With DFT-PBEsol, we obtain for α-In2Se3-prototype monolayer AlInSeTe2 (top to bottom Te-In-Se-Al-Te) (polar form = fourfold metal below, reversed form = fourfold metal above, evaluated at the polar form's lattice) (remark: not checked against measurements) an electrostatic potential step ΔV (upper minus lower vacuum) of 1.227 V.

With HSE06-D3(BJ) on r2SCAN+rVV10 geometries, we obtain for a PtSe2 monolayer on a polar CuBiP2Se6 monolayer (cells: √3×√3 on 1×1, rotation: 30°, strained to fit: polar layer, its dipole: toward PtSe2, its contact side: with Cu) (remark: not checked against measurements) an electrostatic potential step ΔV (upper minus lower vacuum) of 0.156 V.

With rev-vdW-DF2, we obtain for monolayer SnS2 on a polar monolayer of CuGaP2Se6 (√3×√3 on 1×1 cells, rotated by 30°, the polar layer strained to fit, the polar layer's dipole towards SnS2, which lies on its side with the Cu) (remark: not checked against measurements) an electrostatic potential step ΔV (upper minus lower vacuum) of 0.023 V.

With HSE06-D3(BJ) on r2SCAN+rVV10 geometries, we obtain for monolayer HfS2 on a polar monolayer of CuBiP2S6 (√3×√3 on 1×1 cells, rotated by 30°, the polar layer strained to fit, the polar layer's dipole away from HfS2, which lies on its side without the Cu) (remark: not checked against measurements) an electrostatic potential step ΔV (upper minus lower vacuum) of -0.303 V.

Calculations on a vertical heterostructure of one ZrS2 monolayer on one polar α-In2Se3-type In2Te3 monolayer (commensurate 2×2/√3×√3 heterobilayer, twist angle 30°, strain applied to the polar layer, whose dipole points at ZrS2 on its 4-fold coordinated face) with rev-vdW-DF2 (remark: not checked against measurements; rough, as the gap is nearly or fully closed) yield an electrostatic potential step ΔV (upper minus lower vacuum) of -0.036 V.